Simulation summary

Q: What does ωB97X-D3(BJ) give for gaseous WF2(OH)⁻ (triplet, anion of: difluoro(hydroxo)tungsten)?
A: The center-to-ligand W-F separation is 1.918 Å, the W–O interatomic distance is 1.921 Å, the F–W–F angle is 121 degrees and the F–W–O interatomic angle is 120 degrees.

Q: What does rev-vdW-DF2 with HSE06 band edges give for the point defect As_i in GaP (gallium monophosphide) (chemical potentials referenced to the elemental phases) (remark: a lower state may be missing; not checked against measurements)?
A: The formation energy with the Fermi level at midgap is 4.02 eV and the ground-state defect charge for E_F − E_V = E_g/2 is 0.00 e.

Q: What does rev-vdW-DF2 give for C2H2 adsorbed on Si-terminated TiSi(210) (axes b < c < a) (remark: this method missed its lab check)?
A: The adsorption energy, with more negative values meaning stronger binding is -2.58 eV and the formation energy (reference species: CH4(g), H2(g)) is 1.92 eV.

Task: estimate the r2SCAN meta-GGA result for S at a Σ3(110) twist GB in bcc Mo (most energetically favourable site, 1 impurity atom per 0.84 nm²).
Answer: solute-to-nearest-Mo distance for the S solute 2.52 Å, net atomic charge of the S solute (Bader) -1.09 e and Voronoi volume of the S solute 15.1 Å³

Q: What does r2SCAN ΔSCF give for an O atom (neighbours Ga at 1.89 Å (which has 4 O), Zn at 1.89 Å (3 O), Zn at 2.08 Å (4 O), In at 2.28 Å (5 O); 2.64 Å from the defect) at an O vacancy holding one H (charge +1; as H on metal; the missing O was bonded to 2 In and 1 Zn; nearest metals In at 2.1 Å, In at 2.1 Å, Zn at 2.7 Å, Zn at 3.6 Å and Zn at 3.6 Å) in InGaZnO4 in a low-density amorphous state at 5.53 g/cm³ (remark: not checked against measurements; a learned potential made the glass; without the cell's charged background, about 0.2 eV higher per unit of positive charge)?
A: The O 1s chemical shift in binding energy, referenced to the average of all O sites in the defect-free film is 0.64 eV.

Q: What does r2SCAN+rVV10 give for an inhibitor layer of 3-hexyne (bound by hexyne → C6H9* + ½ H2) on bare Ru(0001) (1.57 nm² cell, 0.6 molecules per nm²)?
A: The mean d(C-Ru) of the bonds to the surface is 2.18 Å, the mean Q_Bader of a molecule's largest adsorbed fragment is -0.67 e and the μ_cell(inhibited) − μ_cell(uninhibited), positive for the positive end outward is 0.49 e Å.

Task: estimate the ωB97M(2)//PBE0-D3(BJ) result for the gas-phase reaction GeCl3(NHMe) → GeCl3 + NHMe (remark: not checked against measurements).
Answer: bond dissociation enthalpy at 298 K 336.3 kJ/mol

Task: estimate the rev-vdW-DF2 result for Hacac adsorbed on Si-terminated IrSi(011) (axes b < a < c) (Hacac: acetylacetone (enol)) (remark: this method missed its lab check).
Answer: adsorption energy, with more negative values meaning stronger binding -1.73 eV and formation energy w.r.t. CH4(g) + H2O(g) + H2(g) 3.57 eV

Task: estimate the HSE06 hybrid DFT result for the point defect V_In in bixbyite diindium trioxide (Ia-3, cubic) (charge +1, spin 1, on the In site with 6 O at a mean 2.19 Å, about C1 symmetry, nucleus: In with 6 O at 2.11 to 2.23 Å, 2.18 Å from the atom with the most spin) (remark: a lower, rearranged state exists; the state is in doubt).
Answer: quadrupolar coupling constant C_Q of ¹¹⁵In 170 MHz, EFG asymmetry (V_xx − V_yy)/V_zz 0.30, spin density integrated over the atom's Voronoi cell -0.006 electrons, s-orbital spin population in the atom's PAW sphere -0.004 electrons, atomic p spin population ρ_p (PAW sphere) -0.006 electrons and N_d↑ − N_d↓ in the atom's PAW sphere -0.001 electrons

Q: What does DD-RSH-CAM give for the point defect H_i in alpha-tellurium(IV) oxide?
A: The d_min(H–O), q = +1 is 0.95 Å and the d_min(H–O), q = -1 is 0.98 Å.

Task: estimate the PBEsol on rescaled r2SCAN geometries result for a freestanding 0.61-nm-thick (111)-oriented thin film of CoSi2 (cobalt disilicide) (Fm-3m, cubic) (6-atomic-layer slab, both surfaces Si-terminated, unrelaxed spacing of 0.77 Å to the subsurface Co layer, ordered Cl adlayer (8.2 atoms/nm²) on the top surface, T = 300 K, transport along [1-21]) (remark: not checked against measurements).
Answer: ballistic conductance normalised to width 4.22 G₀/nm, conductance per unit cross-section in the ballistic limit 0.533 ×10¹⁵ S/m², ballistic conductance per area normalized to the bulk value 0.650, conductivity normalised by its bulk value at the same constant τ 0.657 and ballistic conductance relative to the clean film along the same crystal direction 0.517

Q: What does PBEsol ΔSCF on r2SCAN+rVV10 geometries give for an N atom (bonded to 2 C and Hf, and to Ti of the surface; N-C 1.46 Å, N-Hf 2.10 Å, N-surface Ti 2.39 Å) of intact adsorbed Hf(NMe2)4 on bare TiN(100) (coverage 0.86 per nm²) (remark: not checked against measurements; the hole is probably overscreened in this small cell)?
A: The ΔBE(N 1s) vs. N bonded to 2 C and Hf in Hf(NMe2)4(g) after adding Φ of the adsorbate-free surface is -0.66 eV.

Q: What does PBEsol + non-self-consistent spin-orbit coupling on rescaled r2SCAN geometries give for a freestanding 0.44-nm-thick (100)-oriented thin film of Ru2Si (Pnma, orthorhombic) ([001] transport at 300 K, 10 atomic layers, two Ru-terminated surfaces with an as-cut outer Ru–Si interlayer distance of 0.18 Å) (remark: not checked against measurements; functionals differ widely on its moments)?
A: The ballistic electrical conductance per unit width with a rigid -0.2 eV shift of the Fermi level is 2.93 G₀/nm, the ballistic electrical conductance per unit width with a rigid -0.1 eV shift of the Fermi level is 3.07 G₀/nm, the ballistic electrical conductance per unit width with a rigid +0.1 eV shift of the Fermi level is 2.06 G₀/nm and the ballistic electrical conductance per unit width with a rigid +0.2 eV shift of the Fermi level is 1.97 G₀/nm.

Task: estimate the r2SCAN+rVV10 result for the etch step *Co + *Br → CoBr(g) (the Co is an adatom, and takes Br from the terrace) on Co(0001) with 1.2 Br per nm² on its terrace (0.84 nm² cell) (remark: not checked against measurements; the open-shell product is less sure).
Answer: overall barrier height with desorption, max(E_j − E_i) for state j after state i 4.00 eV

Q: What does HSE06 hybrid DFT give for amorphous In-Zn-O (In:Zn = 2:1) (remark: a learned potential made the glass)?
A: The In character of the highest occupied state is 3 %, the Zn character of the highest occupied state is 12 % and the O character of the highest occupied state is 85 %.

Q: What does r2SCAN-D4//ωB97X-D3(BJ) give for the gas-phase dissociative ionization e⁻ + TaCl5(NMe3) → TaCl4(NMe3)⁺ + Cl + 2 e⁻ (remark: not checked against measurements)?
A: The thermochemical threshold E_th(0 K) is 10.03 eV.

Q: What does r2SCAN+rVV10 give for a surface Hf atom (bonded to 3 O and 4 F, and to S of the adsorbate; 2.1 Å below the adsorbate-free surface's top heavy atom) beside intact adsorbed EtSH on fluorinated m-HfO2(-111) at a coverage of 18.3 F atoms nm⁻² (at a coverage of 0.76/nm²) (remark: the surface is metastable, as it has a lower form; a bond of the surface opens)?
A: The minimum bond distance r_min(Hf–O) is 1.95 Å, the longest Hf-O bond distance is 2.28 Å, the minimum bond distance r_min(Hf–F) is 2.05 Å, the longest Hf-F bond distance is 2.37 Å and the Hf(surface)-S(adsorbate) bond distance is 2.91 Å.

Task: estimate the DD-r2SCAN result for the point defect Hg_Al in AlN (aluminium nitride) (net magnetization 1 μB (q = 0), 0 μB (q = -1)) (remark: such values missed their lab check).
Answer: spectral width of the emission at T = 0 K (e⁻ capture, initial q = 0) 0.44 eV and emission bandwidth at 0 K for hole capture by a center of charge -1 0.42 eV

Q: What does optB88-vdW//r2SCAN+rVV10 give for H2 adsorbed on amorphous TiO2 with 4.1 OH/nm², functionalized by O-H* + MoCl5 → O-MoCl4* + HCl (surface cell area 1.46 nm²) (remark: not checked against measurements; one patch of a glass that a learned potential made)?
A: The energy change on adsorption of the intact molecule (negative if bound) is -0.11 eV.

Q: What does r2SCAN+rVV10//rev-vdW-DF2 give for CH3Br adsorbed on the Si-terminated (10-11) surface of hexagonal MoSi2 (remark: the same calculation in rev-vdW-DF2 missed its lab check)?
A: The adsorption energy, with more negative values meaning stronger binding is -0.43 eV and the formation energy w.r.t. CH4(g) + HBr(g) + H2(g) is 0.42 eV.

Task: estimate the B3LYP-D4/C-PCM result for the third transition state in the aqueous cleavage of the Si-N bond of Si(NHSiH3)(NH2)2-NH2 (a cluster model of silicon nitride) by water (3 further explicit waters, in pure water, associative path; at this point: H transfer).
Answer: distance between the central Si and the leaving N 2.038 Å and imaginary frequency magnitude 578 cm⁻¹

Q: What does r2SCAN+rVV10//rev-vdW-DF2 give for the reaction Al(CH2CHCH2)I2* → Al(CH2CHCH2)I* + I* on Al/Ni-terminated NiAl(110) (remark: the same calculation in rev-vdW-DF2 missed its lab check)?
A: The apparent activation energy relative to the gas-phase reactant is -2.38 eV.

Task: estimate the r2SCAN + a Boltzmann size-effect model result for LaOs2Si2 (I4/mmm) ((101) top surface, current in that plane and perpendicular to [010], single crystal with fully diffuse surfaces) (remark: not checked against measurements; its bulk resistivity comes from a calculation that missed its lab check).
Answer: line resistivity at 295 K (5 nm CD, aspect ratio 1) 30.7 uOhm cm, line resistivity at 295 K (10 nm CD, aspect ratio 1) 22.4 uOhm cm and line resistivity at 295 K (20 nm CD, aspect ratio 1) 18.0 uOhm cm

Q: What does harmonic transition-state theory on optB88-vdW//rev-vdW-DF2 give for the reaction CH2CCHC* → CH2C* + CHC* on Si-terminated PtSi(011) (axes b < a < c) (remark: the same calculation in rev-vdW-DF2 missed its lab check on barriers; the surface itself rearranges)?
A: The log10 of the site-normalized backward rate constant in s⁻¹ at unit coverages, 300 °C is 5.4.

Q: What does RPBE give for the point defect Cu_Rh in RhSi (rhodium monosilicide) (Pnma, orthorhombic) (remark: not checked against measurements)?
A: The formation energy relative to the most stable Cu site in the extreme Rh-rich limit, where a native defect has zero formation energy is 2.32 eV, the formation energy relative to the most stable Cu site in the extreme Si-rich limit, where a native defect has zero formation energy is 0.00 eV and the E_f − E_f,min for Cu sites at mid-range chemical potentials is 0.00 eV.

Q: What does B2GP-PLYP-D3(BJ)//ωB97X-D3(BJ) give for dissociative ionization of gaseous Ni(CO)2(PF3) to Ni(CO)2⁺ + PF3 + 2e⁻ by electron impact (remark: not checked against measurements; the double hybrid and the other functionals disagree)?
A: The thermochemical threshold E_th(0 K) is 10.53 eV.

Q: What does rev-vdW-DF2//r2SCAN+rVV10 give for the reaction ZnCl2* + PMe3(g) → ZnCl2(PMe3)* at a top Zn atom (originally bonded to 3 O) on bare (10-10) surface of wurtzite ZnO (1.34 nm² supercell) (remark: not checked against measurements; a state may be metastable)?
A: The ligand-uptake reaction energy is -1.34 eV.

Q: What does r2SCAN meta-GGA give for an O atom (bonded to 1 In and 2 Ga at 1.83 to 2.27 Å) in amorphous In-Ga-Zn-O (In:Ga:Zn = 1:4:1) (pristine, quenched model 1) (remark: such values missed their lab check; a learned potential made the glass)?
A: The C_Q (e²qQ/h) of ¹⁷O is 5.12 MHz and the electric-field-gradient (EFG) asymmetry η is 0.70.

Task: estimate the r2SCAN with HSE06 band edges result for the point defect Cr_i in ferroelectric lithium metaniobate (R3c, rhombohedral) (remark: a lower state may be missing; the guest may have taken a host atom's site; a further charge may be stable).
Answer: upper limit of the stable charge-state range 6 e

Task: estimate the rev-vdW-DF2 result for rocksalt vanadium(IV) carbide (Fm-3m, cubic).
Answer: ω_max (no LO–TO splitting) 727 cm⁻¹, zero-point vibrational energy 0.079 eV per atom and vibrational contribution to the molar entropy at 298 K, per mole of formula units 29.8 J/(mol K)

Q: What does PBE0-D3(BJ)//ωB97X-D3(BJ) give for the gas-phase dissociation AlCl2(NMe2) → AlCl(NMe2) + Cl (remark: not checked against measurements)?
A: The 0 K bond dissociation energy is 4.96 eV.

Task: estimate the r2SCAN-D4//ωB97X-D3(BJ) result for cleavage of the BF–Cl bond in gas-phase BFCl (remark: not checked against measurements).
Answer: 0 K bond dissociation energy 3.30 eV